1. 6-monolayer-thick MoSe₂ film stacked AbA/BcB/AbA/BcB/AbA/BcB from bottom to top, sites lettered from the bottom, anions in capitals: r²SCAN+rVV10 (remark: not checked against measurements) avg. ESP at layer 5 atoms minus avg. ESP at layer 4 atoms (bottom-up numbering) 45.9 mV, sheet density of electrons donated by layer 4 to layer 5 above -1.55 ×10¹² cm⁻², avg. ESP at layer 6 atoms minus avg. ESP at layer 5 atoms (bottom-up numbering) -54.2 mV, sheet density of electrons donated by layer 5 to layer 6 above 1.58 ×10¹² cm⁻²
2. 5-layer WSe₂ with AbA BaB AcA CbC BcB stacking, sites lettered from the bottom, anions in capitals: r²SCAN+rVV10 (remark: not checked against measurements) avg. ESP at layer 5 atoms minus avg. ESP at layer 4 atoms (bottom-up numbering) -8.0 mV, sheet density of electrons donated by layer 4 to layer 5 above 0.08 ×10¹² cm⁻²
3. stack of 5 MoS₂ monolayers arranged as AbA BaB AcA BaB AbA, sites lettered from the bottom, anions in capitals: r²SCAN+rVV10 (remark: not checked against measurements) avg. ESP at layer 5 atoms minus avg. ESP at layer 4 atoms (bottom-up numbering) -7.7 mV, sheet density of electrons donated by layer 4 to layer 5 above 0.10 ×10¹² cm⁻²